1. ordered IrAl₀.₅Ga₀.₅ (P4/mmm): PET-OMAD-S (machine-learned potential) (remark: doubtful: the cell and its end members may not have kept one structure) mixing enthalpy with respect to Pm3̄m IrGa and Pm3̄m IrAl 4.896 meV/atom
2. BVS₄(100) surface (I4̄), film thickness 10.1 Å: PET-MAD-S 1.6+D3(BJ) (machine-learned potential) surface energy σ 0.4 J m⁻²
3. GaAl₂PSbAs (P1): HSE06 calculated energy gap 1.8 eV
4. VNbO₄ (F222): PBEsol average volume per atom 12 Å3/atom
5. Sc3In2N5 (I4/mmm), (110) surface, 6.9 Å film: r²SCAN (remark: doubtful: it includes the strain energy of another functional's geometry) surface energy σ 1.2 J m⁻²
6. MoCoNiCu (I-4m2): EAM (force field) elastic stiffness coefficient c11 111.3 GPa, elastic stiffness coefficient c12 203.1 GPa, elastic stiffness coefficient c13 121.0 GPa, elastic stiffness coefficient c33 178.6 GPa, elastic stiffness coefficient c44 72.97 GPa
7. ordered W₀.₅Mo₀.₅Se₂ (P3̄m1), Sb substituting for W, 1 out of 6: PBE+D3(BJ) ΔE_sub 4.2 eV
8. LaIrP (I4₁md), As substituting for P, 1 out of 10: PBE (remark: doubtful: it includes the strain energy of another functional's geometry) ΔE_sub 0.4 eV
9. ordered Ge₀.₇₅Sn₀.₂₅(112̄0) surface (R3m), hydrogen-terminated film, 8.5 Å thick: optB86b-vdW EA 4.0 eV
10. Hf2TeSe3 (P-3m1), sheet, 2 layers: PBE+D3(BJ) E_vac − EF 5.0 eV
11. CsYCdSe3 (Cmcm), neutral Cd vacancy, 36-atom cell, from the pure elements: WC (remark: doubtful: it includes the strain energy of another functional's geometry) defect formation energy 3.0 eV
12. GaBP₂ (P3m1): PET-OMat-S (machine-learned potential) lowest optical-branch frequency at the BZ center (negative for an imaginary mode) 124.8 1/cm